Ni3Si in No. 166, substitutional gold impurity at the nickel site, under +1.2% of biaxial strain in the (111) plane, 4.17% Au by PBEsol => lattice constant a 4.953 Å, lattice constant c 6.025 Å, mean distance from the doped site to its 12 nearest neighbours 2.548 Å, change in volume per atom 1.281 %
hexagonal GeSb4Te7, substitutional lead impurity at the antimony site (site 2 of 2), 1 in 12 by rev-vdW-DF2 => lattice constant a 4.295 Å, lattice constant c 23.78 Å, mean distance from the doped site to its 6 nearest neighbours 3.209 Å, change in volume per atom 0.060 %
hexagonal ZnS(11-20) surface, 7.6 Å film by HSE06@PBE => calculated smallest direct gap 3.928 eV [lab value: bulk ZnS (2H, P63mc): band gap = 3.91 eV (2 K, gap at Gamma)]
WPdGe in No. 189 by PBEsol => lattice constant a 6.261 Å, lattice constant c 3.952 Å, density 13.47 g/cm³, mean distance to the nearest neighbour 2.473 Å, mean distance from Ge to its 3 nearest neighbours 2.428 Å